Calculated properties

- H-terminated Si(100)-(2×1) with one H per dimer atom, reaction Si-H* + SiH3(NiPr2) → Si-SiH3* + HNiPr2 (ligand exchange on a hydrogen-ended surface), periodic surface cell, 1.18 nm²: HSE06-D3(BJ)//r²SCAN+rVV10 (remark: not checked against measurements) ΔE_ads before reaction (negative if bound) -0.56 eV, ΔE_rxn from the separated reactants to the separated products -0.19 eV, reaction energy ΔE, separated reactants → adsorbed products (before desorption) -0.53 eV, E_des of the gaseous product 0.34 eV
- a-SiO2 (4.1 OH/nm²), reaction O-H* + SiH3Me → O-SiH2Me* + H2 (first ligand exchange), slab area 1.45 nm² per cell: HSE06-D3(BJ)//r²SCAN+rVV10 with a CCSD(T) cluster correction (remark: not checked against measurements; one patch of a glass that a learned potential made) pre-reaction adsorption energy (negative = energetically favorable) -0.56 eV, ΔE_rxn (separated reactants → separated products) -1.16 eV, ΔE (separated reactants → adsorbed products, before desorption) -1.21 eV, desorption energy E_des of the gaseous product 0.05 eV